Simulation summary

| Compound | Symmetry | Functional | Result |
|---|---|---|---|
| RbAlThSe4 | P21/m | r²SCAN+rVV10 | occupation n_4p per Rb atom 6.0; centroid of the occupied Rb 4p PDOS (E_VBM = 0) -10.61 eV; occupation n_3p per Al atom 1.7; occupation n_6d per Th atom 2.2; occupation n_5f per Th atom 0.6; centroid of the occupied Th 5f PDOS (E_VBM = 0) -1.46 eV |
| Cs3Ac3USe8 | R-3m | r²SCAN+rVV10 | occupation n_5p per Cs atom 6.0; centroid of the occupied Cs 5p PDOS (E_VBM = 0) -8.60 eV; occupation n_6d per Ac atom 1.7; occupation n_5f per Ac atom 0.4; centroid of the occupied Ac 5f PDOS (E_VBM = 0) -2.58 eV; occupation n_6d per U atom 2.3 |
| CoSc2IO8 | Cmmm | r2SCAN | occupation n_3d per Co atom 6.8; centroid of the occupied Co 3d PDOS (E_VBM = 0) -3.35 eV; occupation n_3d per Sc atom 1.2; centroid of the occupied Sc 3d PDOS (E_VBM = 0) -3.10 eV; occupation n_5p per I atom 1.4; centroid of the occupied I 5p PDOS (E_VBM = 0) -6.86 eV |
| K3Hg2PaSe6 | C2/m | r²SCAN+rVV10 | occupation n_3p per K atom 6.0; centroid of the occupied K 3p PDOS (E_VBM = 0) -13.39 eV; occupation n_5d per Hg atom 9.9; centroid of the occupied Hg 5d PDOS (E_VBM = 0) -6.24 eV; occupation n_6d per Pa atom 2.8; occupation n_5f per Pa atom 1.7 |
| Sc4Ru2CuAl | R-3m | r2SCAN | occupation n_3p per Al atom 2.5; band center ε_3p − EF of occupied Al states -2.42 eV |
| MgPd2Al3 | P6/mmm | r2SCAN | occupation n_4d per Pd atom 9.4; band center ε_4d − EF of occupied Pd states -4.19 eV; occupation n_3p per Al atom 2.4; band center ε_3p − EF of occupied Al states -3.70 eV |
| Ag2BrClF | C2/m | r²SCAN+rVV10 | occupation n_4d per Ag atom 9.7; band center ε_4d − EF of occupied Ag states -2.66 eV; occupation n_4p per Br atom 5.4; band center ε_4p − EF of occupied Br states -2.76 eV; occupation n_3p per Cl atom 5.5; band center ε_3p − EF of occupied Cl states -2.95 eV |
| lanthanum diphosphide (LaP2) | P21/c | r2SCAN | occupation n_5d per La atom 2.0; centroid of the occupied La 5d PDOS (E_VBM = 0) -3.04 eV; occupation n_4f per La atom 0.2; centroid of the occupied La 4f PDOS (E_VBM = 0) -1.84 eV; occupation n_3p per P atom 3.6; centroid of the occupied P 3p PDOS (E_VBM = 0) -3.00 eV |
| Li4AlIrO6 | C2 | r2SCAN | occupation n_3p per Al atom 0.6; band center ε_3p − EF of occupied Al states -5.45 eV; occupation n_5d per Ir atom 6.4; band center ε_5d − EF of occupied Ir states -4.64 eV; occupation n_2p per O atom 5.1; band center ε_2p − EF of occupied O states -3.93 eV |
| Zr6AgBi2 | P-62m | r2SCAN | occupation n_6p per Bi atom 3.6; band center ε_6p − EF of occupied Bi states -3.50 eV |
| ZrRuGe | Ima2 | r2SCAN | occupation n_4p per Ge atom 2.9; band center ε_4p − EF of occupied Ge states -3.53 eV |
| Au5Al2Bi | Immm | r2SCAN | occupation n_6p per Bi atom 3.4; band center ε_6p − EF of occupied Bi states -3.53 eV |